Crystal, Symmetry, Functional, Shear modulus [GPa], E-modulus [GPa]
orthorhombic Mg2AsN3, "Cmc2_1, no. 36", r²SCAN, 77, 196